DFT results

| formula | space group | case | functional | remark | result |
|---|---|---|---|---|---|
| ordered Ga0.75Al0.25As0.25Sb0.75 | Pmm2 | (100)-plane biaxial strain: +1.2% | r2SCAN | - | distance from gallium to the furthest atom in its first coordination sphere 2.698 angstrom; strain along the (100) plane normal -0.593 % |
| CdGaSbSe | R3m | - | MS-PBEl | - | E_form -0.35 eV/atom |
| NaCrTiS4 | Cm | under 2.5 GPa pressure | r2SCAN | without LO-TO splitting | highest phonon wavenumber at q = 0 (without LO–TO splitting) 401 cm⁻¹ |
| LaCuP | P63/mmc | - | PBEsol | - | C44 69.75 GPa; orientationally averaged unscreened plasma frequency 3.368 eV; intraband plasma frequency ω_p (E ∥ ab) 3.753 eV; free-carrier plasma energy in the c direction 2.422 eV; ⟨ρλ⟩ (orientational average) 13.83 10⁻¹⁶ Ω m²; ab-plane ρ × λ 11.77 10⁻¹⁶ Ω m² |
| In3GaN3Sb | Pmm2 | - | r2SCAN | - | E_form 0.04 eV/atom |
| Pd5ZnP | P4/mmm | - | PET-OMat-S (machine-learned potential) | - | mean atomic volume 15.1 Å³ per atom |
| NbGeAs | P4/nmm | - | r2SCAN | - | E_form -0.51 eV/atom |
| YLaInSn | F-43m | - | LDA (VWN) | - | calculated E_g 0.00 eV |
| NiCo2Al3 | P4/mmm | - | HSE06 | - | lowest zone-center optical phonon frequency (negative if imaginary) 152.6 cm⁻¹ |
| Sn2HfSiS2Se6 | Cm | - | r2SCAN+D3(BJ) | - | average distance from Hf to its 6 nearest neighbors 2.672 angstrom; average distance from Si to its 6 nearest neighbors 2.616 angstrom |
| Ba2CuNiGe6 | Amm2 | - | r2SCAN | without LO-TO splitting | highest phonon wavenumber at q = 0 (without LO–TO splitting) 212 cm⁻¹ |
| HfSnO | P3m1 | - | MACE-MPA-0 (machine-learned potential) | doubtful: it relaxed to a cell whose proportions differ from the given one's by over 8% | lowest zone-center optical phonon frequency (negative if imaginary) 44.33 cm⁻¹ |
| Tl2SBr6 | Fm-3m | - | PBEsol | - | mean atomic volume 28.4 Å³ per atom |
| Na5Ga2 | R-3m | - | BEEF-vdW | - | calculated E_g 0.00 eV |
| NaAlS2 | C2 | using the NaAlSe2 cell parameters | PBEsol | - | static ε_r 5.0 |
| GaB2N2P | I-4m2 | (110)-plane biaxial strain: -1% | SevenNet-0 (machine-learned potential) | doubtful: it relaxed to a cell whose proportions differ from the given one's by over 8% | mean atomic volume 9.4 Å³ per atom |